Simulation summary

At the r2SCAN+rVV10 level, Ge1 Li2 S2 Se2 Zn1 [No. 5] shows a ΔH_f of -0.96 eV atom⁻¹. According to r2SCAN, TaCoAs [Pnma] has an average volume per atom of 13.8 Å³ per atom. According to r2SCAN+rVV10, Cs2Mg2SiSe [Pmma] has a ΔH_f of -0.67 eV atom⁻¹. At the r2SCAN level, C3 Ga2 Ge4 Ti6 [No. 15] shows an average volume per atom of 14.6 Å³ per atom. At the r2SCAN+rVV10 level, S1 Se1 Si1 Sn1 [No. 11] shows a bulk elastic modulus of 28 GPa. At the r2SCAN level, a Bi4 Hg1 Nb8 Ta14(001) slab [No. 123] shows a work function of 4.29 eV. According to r2SCAN+rVV10, an Al2 Cu2 Se1 Te3(101) slab [No. 5] has a γ_surf of 0.56 J m-2. According to r2SCAN, Cu2 Mn1 P2 [No. 164] has a magnetization M of 0.68 Bohr magnetons per atom. According to HSE06, Hf1 Lu1 O6 Ta1 [No. 19] has a theoretical minimum direct band gap of 5.91 eV, a mass density of 9.50 g/cm^3 and a signed distance to the hull of all other phases (positive above) of 30 meV atom⁻¹. According to r2SCAN, quasi-harmonic to first order, As4 Be1 Si3 Ta4 [No. 111] has a thermal expansion coefficient along the c axis at 300 K calculated with r2SCAN of 6.7 ppm/°C. According to HSE06+D3, Mg5Te4Se [R3m] has an average volume per atom of 23.5 Å³ per atom. According to r2SCAN, MgZnSnO4 [P4122] has a magnetization M of 0.00 Bohr magnetons per atom. According to optB86b-vdW, Cl4 H1 In5 O6 [No. 36] has a magnetization M of 0.00 Bohr magnetons per atom. At the r2SCAN+rVV10 level, As1 Ga1 Te1 Zn1 [No. 31] shows an elastic shear modulus of 34 GPa and a Young modulus of 87 GPa. At the r2SCAN level, Ba2 Cl2 K1 P1 [No. 194] shows a magnetization M of 0.00 Bohr magnetons per atom. At the r2SCAN level, K1 Ni1 O1 [No. 69] shows an average volume per atom of 19.2 Å³ per atom.